hexagonal intermetallic WAl$_5$ (P6$_3$22), (10-10) face, film thickness 4.2 Å by LDA → density of states within about 0.2 eV of the Fermi energy 0.747 states/eV per atom
NbSnS2Se2 (Cm), sheet, 1 layer by PBE+D3(BJ) → density of states within about 0.2 eV of the Fermi energy 0.436 states/eV per atom
monoclinic C1 Si1 Ti2 (P2$_1$/m), (100) face, film thickness 14.0 Å by AM05 → density of states within about 0.2 eV of the Fermi energy 0.636 states/eV per atom
hafnium monosilicide (HfSi), (001) thin film, t ≈ 8 Å, outermost Hf atoms replaced with Zr by PBE → density of states within about 0.2 eV of the Fermi energy 0.840 states/eV per atom